an isolated pair of neutral H and Co atoms, lowest electronic state found, spin-unrestricted / scalar-relativistic r2SCAN / number of excess majority-spin electrons at a distance of 1.2 Å: 2